Simulation summary

[vdW-DF2] Li3AgAuF5 (#44): V/N = 12.0 Å³ per atom
[BLYP] Fe3CoPt2 (#156) (remark: doubtful: it includes the strain energy of another functional's geometry): ΔE_f = 0.08 eV/atom
[LDA] Ba2HfReO6 (P4/mmm): D(E) averaged from about 0.2 eV below to about 0.2 eV above E_F = 0.260 states/eV per atom
[PBE] ordered Hf0.5Zr0.5O2 (#4): V/N = 11.8 Å³ per atom
[LDA] AsGaY2N4 (Pm) (remark: doubtful): reciprocal of the direction-averaged inverse hole effective mass = 0.930 m0
[GW (G0W0@PBE)] marcasite-type FeP2, +3% equibiaxial strain in (001): computed direct gap E_g,dir = 0.889 eV
[PBE] elpasolite Cs2LiYCl6 (Fm-3m), -2.4% uniaxial strain along [001]: softest optical mode frequency at q = 0 (negative if unstable) = 35.89 cm⁻¹, one-third of the trace of the high-frequency dielectric tensor = 2.884, long-wavelength refractive index n_∞ averaged over polarisation directions = 1.698, signed birefringence (n_ε − n_ω) = -0.001 [observed: unstrained Cs2LiYCl6 (Fm-3m): refractive index = 1.81 (at 305 nm)]
[rigid-ion Morse (force field)] ordered Sn0.25Ge0.25Si0.5O2 (#12): V/N = 9.4 Å³ per atom
[PBEsol] Cs2AgYCl6 (#225), -2% equibiaxial strain in (001): V/N = 28.9 Å³ per atom
[MACE-MPA-0 (machine-learned potential)] Sr2ZrTiO6 (Pmm2): V/N = 13.8 Å³ per atom
[PBEsol] HfZrO3Te, sheet, -1% uniaxial strain along a shortest lattice vector: computed bandgap energy = 1.10 eV
[r2SCAN+rVV10] ThZn2 (#191), cell parameters taken from ThNi2: D(E) averaged from about 0.2 eV below to about 0.2 eV above E_F = 0.951 states/eV per atom
[PBE] SrHfSb2Te2 (P4mm): G_H = 26.89 GPa, Young's modulus E in the Hill approximation = 68.89 GPa, C11 = 90.95 GPa, C12 = 58.35 GPa, C13 = 23.69 GPa, C33 = 85.81 GPa
[SevenNet-l3i5 (machine-learned potential)] TaMoCN (#156): V/N = 11.1 Å³ per atom
[GLLB-SC] CuBr (P63mc), on the lattice of CuCl: computed direct gap E_g,dir = 2.425 eV [observed: unstrained CuBr (zincblende, F-43m): band gap = 3.07 eV (4 K, two-photon absorption)]
[r²SCAN] ordered Ti0.5Zr0.5O2 (#166) (remark: doubtful): electron effective mass = 2.19 m0
[r²SCAN] LiPb (Amm2): D(E) averaged from about 0.4 eV below to about 0.4 eV above E_F = 0.362 states/eV per atom
[PBE+U] TlMn6VO12 (C2/m): highest spin magnetic moment among all atomic sites = 3.960 Bohr magnetons
[PBE] Pt4Tl2Bi3I3, atomically thin sheet (remark: doubtful): conduction band minimum below the vacuum level = 3.63 eV
[PBE+D3(BJ)] WVS3Se (#156): ΔE_f = -0.88 eV/atom
[PET-OMAD-S (machine-learned potential)] TiWO5 (#31), P = 6 GPa: V/N = 12.6 Å³ per atom
[PET-OMat-S (machine-learned potential)] BiSbSeTe2 (Imm2) (remark: without LO-TO splitting): maximum zone-center phonon frequency (no LO-TO splitting) = 148 cm⁻¹
[PBE] Mo2S3 (P21/m), -2.4% biaxial strain in the (100) plane: longest Mo bond length in the first coordination shell = 2.843 Å, (100) out-of-plane strain = 1.679 %
[PBEsol] MnCoGa2 (I4/mmm), -1.5% uniaxial strain along [001]: mean transverse normal strain = 0.587 %
[PBEsol] ordered In0.5Al0.5P0.5As0.5 (#25), +0.75% equibiaxial strain in (001): V/N = 24.2 Å³ per atom
[r²SCAN] GeCrTe3, atomically thin sheet: conduction band minimum below the vacuum level = 4.53 eV
[LDA] Ni12LiAl3 (#123): total magnetic moment per atom = 0.17 Bohr magnetons per atom
[PBEsol] InAgBr2 (#160), P = 4 GPa: cell length a = 3.649 Å, length of lattice vector c = 27.55 Å, density ρ = 5.996 g cm⁻³, mean nearest-neighbour (NN) spacing = 2.645 Å, shortest Ag–neighbor distance in the first coordination shell = 2.496 Å, longest Ag bond length in the first coordination shell = 2.645 Å
[PBEsol] β-LiAl (Fd-3m), at 7.5 GPa: V/N = 14.1 Å³ per atom
[RPBE] Ta3VC4 (#65): D(E) averaged from about 0.4 eV below to about 0.4 eV above E_F = 0.384 states/eV per atom
[PBE] ordered Cs0.5Rb0.5Cl (#123), +2% equibiaxial strain in (001): static dielectric constant = 12.0
[PET-OMat-S (machine-learned potential)] CdIn2S4 (Ama2): energy relative to the I-4 ordering = 17.60 meV per atom